Computed values

VASP (PBEsol, Makov-Payne) gives fourfold vacancy beside Mg in HfO2 at Δμ(O) = −3 eV a relaxation energy (1st e⁻) of 1.09 eV and a first-electron optical trap depth of 2.17 eV.